{"formula": "Mg2Au3", "sg": "P-3m1, No. 164", "case": "(0001) surface plane, thickness t = 11.2 Å", "xc": "DFT (PBEsol)", "work function [eV]": 3.61}
{"formula": "PtNi2", "case": "(001) film, about 12 Å thick ({110} on the underlying cubic axes), with Cu for the outermost Ni", "xc": "r2SCAN meta-GGA", "net moment [μB/atom]": 0.44}